DFT results

One CH4 molecule in As2Se3 (amorphous) (at one cell's bottleneck, in a ring of 6 As and 5 Se atoms, centred 2.08 Å from the nearest atom of the undisturbed glass, closest contact H to As 2.60 Å) was studied in r2SCAN+rVV10 (remark: a learned potential made the glass; one of the path's saddles is unconfirmed, so the barrier may be too low; a lower path may be missing), where its hop distance over the barrier equals 4.8 Å, its greatest start-to-end displacement of an atom of the glass matrix in the activated hop equals 1.5 Å, its single-hop migration barrier from the shallower site (coarser settings) equals 0.42 eV and its diffusion barrier of that individual hop from its more stable site, with coarser settings equals 0.84 eV.
A Zn atom (bonded to 3 O and 1 H; to 4 O without the defect; 1.68 Å from the defect) at an O vacancy holding two H (charge 0; as two H on metals; the missing O was bonded to 1 Ga and 3 Zn; nearest metals Zn at 1.9 Å, Zn at 2.0 Å, Zn at 2.5 Å, Ga at 3.2 Å and Zn at 3.3 Å) in a-In–Ga–Zn–O with cation ratio In:Ga:Zn = 2:1:3 was studied in LAK on r2SCAN geometries (remark: such values missed their lab check; a learned potential made the glass), where its ⁶⁷Zn NMR quadrupolar coupling parameter C_Q equals 11.9 MHz.
a supported Sn_5 cluster on W(110) with a half-monolayer (2×1) adlayer of O in 3-fold hollows (lowest form found, unreacted with the surface) was studied in r2SCAN+rVV10 (remark: this method missed its lab check; the flat form isn't level), where its energy released per atom when isolated adatoms aggregate into the cluster (positive if exothermic) equals -0.04 eV, its cluster binding energy per atom with respect to atoms in vacuum (> 0 if bound) equals 3.54 eV and its splitting energy into 3-atom + 2-atom adsorbed clusters equals -0.24 eV.
A Be–Cl defect pair (Be_Ga–Cl_O) in beta-gallium oxide (charge +1, spin 1/2, on the Ga site with 4 O at a mean 1.84 Å and the O site with 3 Ga at a mean 1.91 Å, about C1 symmetry, nucleus: Ga with 4 O at 1.82 to 1.94 Å, 1.94 Å from the atom with the most spin) was studied in PBEsol on HSE06 geometries (remark: the sign means little, as η is near 1), where its ⁶⁹Ga quadrupole coupling constant equals 25.5 MHz.
A Zn atom (bonded to 4 O; 3.92 Å from the defect) at an O vacancy (charge +2; the missing O was bonded to 4 In and 1 Zn; nearest metals In at 2.3 Å, In at 2.3 Å, Zn at 2.4 Å, In at 2.4 Å and In at 2.5 Å) in amorphous In-Zn oxide (In:Zn = 2:1) was studied in r2SCAN (remark: not checked against measurements; a learned potential made the glass; without the cell's charged background, about 0.2 eV higher per unit of positive charge; with the core hole its sign may differ), where its initial-state ΔBE(Zn 1s) vs. the Zn mean in the defect-free film equals -0.15 eV and its Zn 1s binding energy shift in the initial-state approximation, relative to the same atom without the defect equals -0.17 eV.
An O atom (bonded to 3 In and 1 Ga; 3.49 Å from the defect) at interstitial H (charge +1; as a hydroxyl; nearest metals Ga at 2.4 Å, In at 2.6 Å, In at 2.7 Å, In at 2.9 Å and Ga at 3.1 Å) in amorphous InGaO_x (In/Ga = 1/2) was studied in HSE06 on r2SCAN geometries (remark: such values missed their lab check; a learned potential made the glass), where its NQCC C_Q for ¹⁷O equals 1.40 MHz.
Within r2SCAN on r2SCAN+rVV10 geometries, a Ti atom (in Cl2HOTi; bonded to O and 2 Cl, and to 2 O of the surface) of the adsorbed product of the step O-TiCl3* + H2O → O-TiCl2(OH)* + HCl (earlier: TiCl4 binds at O-H and loses Cl as HCl) on OH-terminated amorphous InGaZnO4 (6.9 OH nm⁻²) (coverage 0.86 per nm²) (remark: one small patch, and a learned potential made the glass; the surface is metastable, as it has a lower form; the product may have lower forms) is found to have a Ti Bader charge (ground state) of 2.18 e.
The reaction O-Ti(NMe2)3* + H2O → O-Ti(NMe2)2(OH)* + HNMe2 (co-reactant's ligand exchange; following O-H* + Ti(NMe2)4 → O-Ti(NMe2)3* + HNMe2; the grafted Ti is bonded to two O and one OH of the surface) on amorphous Ta2O5 surface with an OH density of 4.7 nm⁻² (1.27 nm² cell) was studied in transition-state theory on ωB97M-V//r2SCAN+rVV10 (remark: r2SCAN+rVV10 missed its lab check on barriers; a barrierless path may exist; a higher saddle may lie on the way; a lower path may exist; one patch of a glass that a learned potential made; other bonds change too), where its log₁₀ of the first-order rate constant for reaction from the adsorbed state, in s⁻¹, at 100 °C equals 8.0, its log₁₀ of the first-order rate constant for reaction from the adsorbed state, in s⁻¹, at 200 °C equals 9.3, its log₁₀ of the first-order rate constant for reaction from the adsorbed state, in s⁻¹, at 300 °C equals 10.2 and its log₁₀ of the first-order rate constant for reaction from the adsorbed state, in s⁻¹, at 400 °C equals 10.8.